Calculated properties

Calculations on Y4C3 in I-43d (temperature: 600, bands: hse06, carriers: holes, doping: 19) with AMSET without the carriers' screening of phonons (r2SCAN's bands fitted to HSE06's, with spin-orbit coupling) yield an AMSET-calculated hole mobility μh at 600 K of 51 cm2/V·s, an AMSET-calculated p-type mobility at 600 K along the axis with the second-highest mobility of 51 cm2/V·s, a fraction of hole scattering due to polar phonons in the pure crystal at 600 K of 96 %, a hole POP scattering rate at 600 K (undoped crystal) of 100.9 per ps, an AMSET-calculated mobility at 600 K for a hole concentration of 10¹⁹ cm⁻³ of 49 cm2/V·s and a σ (p = 10¹⁹ cm⁻³, 600 K, AMSET) of 78 S/cm. Calculations on AgBi5S8 in C2/m (temperature: 600, bands: hse06, carriers: holes, doping: 19) with AMSET without the carriers' screening of phonons (r2SCAN's bands fitted to HSE06's, with spin-orbit coupling) yield an AMSET-calculated hole mobility μh at 600 K of 9 cm2/V·s, an AMSET-calculated p-type mobility at 600 K along the axis with the second-highest mobility of 9 cm2/V·s, a fraction of hole scattering due to polar phonons in the pure crystal at 600 K of 94 %, a hole POP scattering rate at 600 K (undoped crystal) of 263.3 per ps, an AMSET-calculated mobility at 600 K for a hole concentration of 10¹⁹ cm⁻³ of 9 cm2/V·s and a σ (p = 10¹⁹ cm⁻³, 600 K, AMSET) of 15 S/cm. Calculations on RaTe3 in P-421m (temperature: 600, bands: hse06, carriers: holes, doping: 19) with AMSET without the carriers' screening of phonons (r2SCAN's bands fitted to HSE06's, with spin-orbit coupling) yield an AMSET-calculated hole mobility μh at 600 K of 3 cm2/V·s, an AMSET-calculated p-type mobility at 600 K along the axis with the second-highest mobility of 3 cm2/V·s, a fraction of hole scattering due to polar phonons in the pure crystal at 600 K of 93 %, a hole POP scattering rate at 600 K (undoped crystal) of 315.4 per ps, an AMSET-calculated mobility at 600 K for a hole concentration of 10¹⁹ cm⁻³ of 2 cm2/V·s and a σ (p = 10¹⁹ cm⁻³, 600 K, AMSET) of 4 S/cm. With AMSET without the carriers' screening of phonons (r2SCAN's bands fitted to HSE06's, with spin-orbit coupling), we obtain for CuAu2VTe4 in P-42m (temperature: 600, bands: hse06, carriers: holes, doping: 19) an AMSET-calculated hole mobility μh at 600 K of 109 cm2/V·s, an AMSET-calculated p-type mobility at 600 K along the axis with the second-highest mobility of 154 cm2/V·s, a fraction of hole scattering due to polar phonons in the pure crystal at 600 K of 91 %, a hole POP scattering rate at 600 K (undoped crystal) of 38.3 per ps, an AMSET-calculated mobility at 600 K for a hole concentration of 10¹⁹ cm⁻³ of 81 cm2/V·s and a σ (p = 10¹⁹ cm⁻³, 600 K, AMSET) of 131 S/cm. Calculations on YAgTe2 in P-421m (temperature: 600, bands: hse06, carriers: holes, doping: 19) with AMSET without the carriers' screening of phonons (r2SCAN's bands fitted to HSE06's, with spin-orbit coupling) yield an AMSET-calculated hole mobility μh at 600 K of 29 cm2/V·s, an AMSET-calculated p-type mobility at 600 K along the axis with the second-highest mobility of 30 cm2/V·s, a fraction of hole scattering due to polar phonons in the pure crystal at 600 K of 98 %, a hole POP scattering rate at 600 K (undoped crystal) of 135.6 per ps, an AMSET-calculated mobility at 600 K for a hole concentration of 10¹⁹ cm⁻³ of 26 cm2/V·s and a σ (p = 10¹⁹ cm⁻³, 600 K, AMSET) of 42 S/cm. With AMSET without the carriers' screening of phonons (r2SCAN's bands fitted to HSE06's, with spin-orbit coupling), we obtain for stannite Cu2CdSiTe4 (temperature: 600, bands: hse06, carriers: holes, doping: 19) an AMSET-calculated hole mobility μh at 600 K of 84 cm2/V·s, an AMSET-calculated p-type mobility at 600 K along the axis with the second-highest mobility of 78 cm2/V·s, a fraction of hole scattering due to polar phonons in the pure crystal at 600 K of 91 %, a hole POP scattering rate at 600 K (undoped crystal) of 41.2 per ps, an AMSET-calculated mobility at 600 K for a hole concentration of 10¹⁹ cm⁻³ of 62 cm2/V·s and a σ (p = 10¹⁹ cm⁻³, 600 K, AMSET) of 100 S/cm. With AMSET (r2SCAN's bands fitted to HSE06's, with spin-orbit coupling), we obtain for delafossite CuRhO2 in R-3m (temperature: 600, bands: hse06, carriers: holes, doping: 21) an AMSET-calculated hole mobility μh at 600 K of 13 cm2/V·s, an AMSET-calculated p-type mobility at 600 K along the axis with the second-highest mobility of 17 cm2/V·s, a fraction of hole scattering due to polar phonons in the pure crystal at 600 K of 54 %, a hole POP scattering rate at 600 K (undoped crystal) of 30.9 per ps, an AMSET-calculated drift mobility μp at a hole density of 10²¹ cm⁻³ and 600 K of 8 cm2/V·s and a p-type conductivity from AMSET at 600 K and a carrier density of 10²¹ cm⁻³ of 1249 S/cm. With AMSET without the carriers' screening of phonons (r2SCAN's bands fitted to HSE06's, with spin-orbit coupling), we obtain for Mg2Ni3O8 in C2/m an AMSET-calculated hole mobility μh at 600 K of 1 cm2/V·s, a p-type PF_max (AMSET, 600 K) of 3.6 μW/(cm K²), a Seebeck coefficient calculated with AMSET at 600 K and a hole concentration of 10¹⁹ cm⁻³ of 592 μV K⁻¹, a dimensionless figure of merit at 600 K, optimized over hole concentration, for an assumed phonon thermal conductivity of 0.20, an AMSET-calculated p-type mobility at 600 K along the axis with the second-highest mobility of 1 cm2/V·s and a hole POP scattering rate at 600 K (undoped crystal) of 272.8 per ps.